Simulation summary

- Ca1 Na5 Sb1 Sn1 (Pmm2): r2SCAN+rVV10 calculated band gap Eg 0.15 eV
- O7 P1 V1 Zr1 (R3̄): r²SCAN E_f -2.88 eV atom⁻¹
- Cu1 Sc1 Zn1 Zr1 (P4mm): r²SCAN largest local moment 0.51 μ_B, net magnetization 0.18 T, Fermi-level spin polarization magnitude 7 %, min(E_non-FM) − EFM 8 meV per magnetic atom
- Ag1 Bi1 S2 (R3̄m): r²SCAN me* 0.28 mₑ
- In2 Se3 (P2₁/m): r²SCAN crystal density 5.34 g cm⁻³, energy relative to the most stable decomposition products 14 meV/atom, cohesive energy 3.15 eV atom⁻¹ [experiment: In2 Se3 (phase not stated): cohesive energy = 3.05 eV per atom (heats of formation); In2 Se3 (α): density = 5.77 g/cm³ (X-ray density)]
- Cs₂AgSbCl₆ double perovskite (Fm3̄m): r2SCAN+rVV10 electron density-of-states effective mass 0.93 mₑ, minimum directional electron effective mass 0.37 mₑ, m*e along the heaviest axis 0.37 mₑ, interband spacing to the next-higher band at the electron band edge 2.10 eV, hole density-of-states effective mass 1.12 mₑ, mh* along the lightest direction 0.42 mₑ
- S4 Sc1 Ta1 (P2/m): vdW-DF3-opt2 magnetization M 0.00 μB/atom
- Os1 Re1 V3 (R3m): r²SCAN calculated band gap Eg 0.00 eV
- La4AuSbO4 (P4/mmm): r²SCAN E_f -2.87 eV atom⁻¹
- defect chalcopyrite HgAl₂Se₄: HSE calculated Eg (direct) 2.43 eV, crystal density 5.17 g cm⁻³, energy relative to the most stable decomposition products -24 meV/atom [experiment: HgAl2Se4 (spinel, Fd-3m): density = 6.06 g/cm³ (metastable high-pressure phase, X-ray density)]
- LiMgZnGa (F-43m): GGA-PBE crystal density 4.16 g cm⁻³, energy relative to the most stable decomposition products 72 meV/atom, cohesive energy 1.87 eV atom⁻¹, N(EF) 0.22 per eV per atom
- Ba1 C1 (C2/m): r2SCAN+rVV10 magnetization M 0.00 μB/atom